{"formula": "Ba2Zn2AsSbF2", "sg": "P4mm", "case": "neutral Sb vacancy, 32-atom cell", "xc": "r2SCAN meta-GGA", "calculated widest gap near the Fermi level [eV]": 0.435, "calculated gap between filled and empty levels [eV]": 0.000}